Simulation summary

| Compound | Symmetry | System | expt. | Theory | Remark | Result |
|---|---|---|---|---|---|---|
| cubic ordered Ba₀.₇₅Sr₀.₂₅O | Pm3̄m, no. 221 | - | - | DFT (r2SCAN) | - | E_form -2.8 eV/atom |
| cinnabar-type HgTe | - | - | - | HSE06 with spin-orbit coupling where it matters, at 300 K | - | m*_DOS,e (HSE06) 0.29 m₀ |
| Fm3̄m CaO(100)/Pna2₁ CdP₂(100) stack | - | - | - | r²SCAN+rVV10 with HSE06 band edges | - | valence band offset of the film with respect to the substrate -1.08 eV; conduction band offset of the film with respect to the substrate 2.11 eV |
| I4₁/amd TiO₂(112)/P3̄1m CaSb₂O₆(101̄2) stack | - | - | - | r²SCAN+rVV10 with HSE06 band edges | - | valence band offset of the film with respect to the substrate 0.0185 eV; conduction band offset of the film with respect to the substrate -1.19 eV |
| I4₁/a BaMoO₄(001)/F4̄3m CdS(100) stack | - | - | - | r²SCAN+rVV10 with HSE06 band edges | - | valence band offset of the film with respect to the substrate -2.30 eV; conduction band offset of the film with respect to the substrate 1.11 eV |
| Fm-3m YN(100) on P21/c HfO2(10-1) | - | - | - | r²SCAN+rVV10 with HSE06 band edges | - | valence band offset of the film with respect to the substrate 2.49 eV; conduction band offset of the film with respect to the substrate -2.11 eV |
| bilayer NbCoTe₄ | - | - | - | r²SCAN+rVV10 | this method failed a lab check: work of separation | work of adhesion 0.359 J m-2 |
| Fm3̄m CaF₂(110) on R3̄c LaAlO₃(101̄4) | - | - | - | r²SCAN+rVV10 | - | interfacial work of separation 1.04 J m-2; shortest interatomic distance across the interface 2.27 Å; dipole potential step across the interface -1.62 eV |
| I4/mmm In(101) on Fm3̄m LiF(100) | - | - | - | r²SCAN+rVV10 | - | shortest interatomic distance across the interface 3.16 Å; dipole potential step across the interface 0.553 eV |
| GaN/In₀.₁₂₅Al₀.₈₇₅N heterojunction, pseudomorphic on AlN(0001) | - | - | - | HSE06 + SOC | - | conduction band offset of the second layer with respect to the first layer 0.595 eV; calculated band gap Eg of the first layer 3.32 eV; calculated band gap Eg of the second layer 4.46 eV |
| I4/mcm W₅Si₃(100)/I4₁/amd CaCrO₄(110) interface | - | - | - | r²SCAN+rVV10 with HSE06 band edges | this method failed a lab check: a barrier's change between two metals on one substrate | barrier height ΦBn 0.280 eV; barrier height ΦBp 3.28 eV |
| Fm-3m Al(111) on Pbca HfO2(011) | - | - | - | r²SCAN+rVV10 | - | shortest interatomic distance across the interface 1.85 Å; dipole potential step across the interface 0.918 eV |
| orthorhombic Ni₂DySi | Pnma, no. 62 | - | - | DFT (r2SCAN) | - | energy liberated by reaction with solid Al 0.97 eV per Al atom; mass of Al taken up in step 1 relative to initial sample mass 4.9 % |
| Fm3̄m CdO(100)/R3̄c AlF₃(101̄4) stack | - | - | - | r²SCAN+rVV10 with HSE06 band edges | - | valence band offset of the film with respect to the substrate 5.63 eV; conduction band offset of the film with respect to the substrate -4.24 eV |
| orthorhombic AlNi₄Ho(041) slab | Cmmm, no. 65 | spin polarization neglected | - | DFT (r2SCAN) | - | specific surface energy 2.0 J m-2 |
| Fm-3m LiF(100) on Fd-3m C(100) | - | - | - | r²SCAN+rVV10 with HSE06 band edges | - | valence band offset of the film with respect to the substrate -2.24 eV; conduction band offset of the film with respect to the substrate 4.30 eV |
| HfS2 on MoSSe | - | - | - | r²SCAN+rVV10 | - | binding energy Eb 15.7 meV/Å^2; interlayer spacing 3.43 Å; interlayer dipole step 0.0566 eV |
| In₀.₅Al₀.₁₂₅Ga₀.₃₇₅As/Al₀.₀₆₂₅Ga₀.₉₃₇₅As₀.₁₈₇₅Sb₀.₈₁₂₅ heterojunction, pseudomorphic on In₀.₃₇₅Al₀.₆₂₅As(001) | - | - | - | HSE06 + SOC | - | conduction band offset of the second layer with respect to the first layer 0.634 eV; valence band offset of the first layer with respect to the second layer -0.781 eV; calculated band gap Eg of the first layer 0.874 eV; calculated band gap Eg of the second layer 0.726 eV |
| Fm3̄m Mg₂Si(111) on P3̄m1 La₂O₃(0001) | - | - | - | r²SCAN+rVV10 | - | interfacial work of separation 0.964 J m-2; shortest interatomic distance across the interface 2.01 Å; dipole potential step across the interface 0.564 eV |
| Fm-3m CaO(100) on I4/mmm Na2HgO2(001), fit 2 | - | - | - | r²SCAN+rVV10 | - | interfacial work of separation 0.340 J m-2; shortest interatomic distance across the interface 2.71 Å; dipole potential step across the interface 0.642 eV |
| TiAl/CdTe(110) | - | - | - | DFT (r2SCAN) | - | interfacial energy 0.845 J m-2 |
| a-SiO₂/a-HfO₂ heterostructure with a ternary oxide interlayer of 75 cation% Cs and 25 cation% Mg | - | - | - | DFT (r2SCAN) | a learned potential made the glass | thickness increment Δt 3.33 Å; formation energy per cation from the crystalline oxide -1.22 eV |
| P6₃mc BeO(112̄0)/R3̄m RbSmO₂(101̄4) stack, fit 2 | - | - | - | r²SCAN+rVV10 with HSE06 band edges | 4f levels left out | valence band offset of the film with respect to the substrate -1.90 eV; conduction band offset of the film with respect to the substrate 2.81 eV |
| Pm3̄m MgAg(110) on P3̄m1 MgCl₂(0001) | - | - | - | r²SCAN+rVV10 | - | shortest interatomic distance across the interface 3.38 Å; dipole potential step across the interface 0.554 eV |
| film of a-Lu₀.₇Al₀.₃O₀.₉₁N₀.₃₉ on 4H-SiC | - | - | - | r²SCAN with hybrid band edges | a learned potential made the glass | ΔEv (barrier for holes) 1.07 eV |
| Im-3m W(100) on Fm-3m NaF(100), fit 2 | - | - | - | r²SCAN+rVV10 | - | shortest interatomic distance across the interface 2.22 Å; dipole potential step across the interface 2.69 eV |
| Aea2 Si₂CN₄(100)/Fm3̄m PbSe(110) stack | - | - | - | r²SCAN+rVV10 with HSE06 band edges | - | valence band offset of the film with respect to the substrate -2.02 eV; conduction band offset of the film with respect to the substrate 3.44 eV |
| SnSe monolayer/Bi(0001) interface | - | - | - | r²SCAN+rVV10 | - | rigid work of separation 0.384 J m-2; interfacial spacing 3.16 Å; contact work function 4.06 eV; E_vac(with sheet) − E_vac(without sheet) 0.0696 eV |
| Fddd TiSi₂(111) on Fm3̄m BaO(100) | - | - | - | r²SCAN+rVV10 | this method failed a lab check: work of separation | interfacial work of separation 1.09 J m-2 |
| In₀.₅Al₀.₅As/GaAs₀.₀₆₂₅Sb₀.₉₃₇₅ heterojunction, pseudomorphic on InP(001) | - | - | - | HSE06 + SOC | - | conduction band offset of the second layer with respect to the first layer 0.353 eV; valence band offset of the first layer with respect to the second layer -1.09 eV; calculated band gap Eg of the first layer 1.43 eV; calculated band gap Eg of the second layer 0.688 eV |
| alpha-Al₂O₃ | - | - | density 4 g/cm³ (corundum, ruby), cohesive energy 6.38 eV per atom (rhombohedral, atomization enthalpy at 298 K, thermochemical cycle) | DFT (r2SCAN) | - | calculated density 3.99 g/cm^3; decomposition energy ΔEd (compound minus competing phases) -313 meV/atom; cohesive energy Ec 6.45 eV/atom |
| Pm-3m TiRu(110) on P42/nmc ZrO2(100) | - | - | - | r²SCAN+rVV10 | - | shortest interatomic distance across the interface 2.05 Å; dipole potential step across the interface 1.89 eV |